Calculated properties

4-atom Ti cluster on bare TiN(111), ending in Ti, most stable horizontal arrangement; GGA-PBEsol (remark: includes a change of the slab's own moment; the slab's magnetism may be an artefact); min. d(Ti–Ti), intracluster 2.70 angstrom; shortest distance to a surface Ti atom 2.63 angstrom; total Hirshfeld spin moment of the cluster 1.0 μ_B; metal–support adhesion energy of the whole cluster, with the free cluster held in its adsorbed shape (positive if bound) 13.29 eV
a 5-atom Ti cluster on Ta(110), lowest heaped or upright form; r2SCAN+rVV10; min. d(Ti–Ti), intracluster 2.51 angstrom; shortest distance to a surface Ta atom 2.49 angstrom; cluster net charge from Bader analysis 1.83 e; total Hirshfeld spin moment of the cluster 3.7 μ_B; metal–support adhesion energy of the whole cluster, with the free cluster held in its adsorbed shape (positive if bound) 14.50 eV
Ti_n cluster (n = 4) adsorbed on a 1T-phase HfS$_2$ monolayer, most stable horizontal arrangement; r2SCAN+rVV10; min. d(Ti–Ti), intracluster 2.59 angstrom; shortest distance to a surface S atom 2.30 angstrom; cluster net charge from Bader analysis 4.07 e; total Hirshfeld spin moment of the cluster 3.4 μ_B; metal–support adhesion energy of the whole cluster, with the free cluster held in its adsorbed shape (positive if bound) 11.39 eV
Ti3/Ru(0001), most stable horizontal arrangement; r2SCAN+rVV10; min. d(Ti–Ti), intracluster 3.20 angstrom; shortest distance to a surface Ru atom 2.26 angstrom; cluster net charge from Bader analysis 3.07 e; total Hirshfeld spin moment of the cluster 0.0 μ_B; metal–support adhesion energy of the whole cluster, with the free cluster held in its adsorbed shape (positive if bound) 14.94 eV
Ti_5 cluster on the clean TaC(100) surface, most stable horizontal arrangement; r2SCAN+rVV10; min. d(Ti–Ti), intracluster 2.79 angstrom; shortest distance to a surface C atom 1.98 angstrom; cluster net charge from Bader analysis 3.09 e; total Hirshfeld spin moment of the cluster 5.5 μ_B; metal–support adhesion energy of the whole cluster, with the free cluster held in its adsorbed shape (positive if bound) 15.90 eV
Ti ad-cluster of 3 atoms on Si(111) with full H termination, one H to each top Si atom, lowest-energy configuration found, surface reaction allowed; r2SCAN+rVV10 (remark: it reacts with the surface, and a lower structure may well be missing); min. d(Ti–Ti), intracluster 2.44 angstrom; shortest distance to a surface H atom 1.88 angstrom; cluster net charge from Bader analysis 3.49 e; total Hirshfeld spin moment of the cluster 1.8 μ_B; metal–support adhesion energy of the whole cluster, with the free cluster held in its adsorbed shape (positive if bound) 8.27 eV
a 6-atom Ti cluster on Ti(0001), lowest flat-lying form; GGA-PBEsol (remark: the program warned about an electronic state; the slab's magnetism may be an artefact); min. d(Ti–Ti), intracluster 2.70 angstrom; shortest distance to a surface Ti atom 2.43 angstrom; total Hirshfeld spin moment of the cluster 0.3 μ_B; metal–support adhesion energy of the whole cluster, with the free cluster held in its adsorbed shape (positive if bound) 19.60 eV
clean distorted cubic TaN(100) surface with an adsorbed Ti_5 cluster, most stable three-dimensional or standing geometry; GGA-PBEsol (remark: a soft, vacancy-free slab, unlike the real crystal); min. d(Ti–Ti), intracluster 2.41 angstrom; shortest distance to a surface N atom 1.95 angstrom; cluster net charge from Bader analysis 2.33 e; total Hirshfeld spin moment of the cluster 0.0 μ_B; metal–support adhesion energy of the whole cluster, with the free cluster held in its adsorbed shape (positive if bound) 14.02 eV